DFT results

Formula; Symmetry; Theory; Remark; Energy relative to the composition-weighted average of BaSnS2 and BaPbS2 in their P21/c forms [meV per atom]
Ba4 Pb1 S8 Sn3; P1; DFT (PBE); -; 2.728
Ba2 Pb1 S4 Sn1; P21; DFT (PBEsol); doubtful: it includes the strain energy of another functional's geometry; 1.711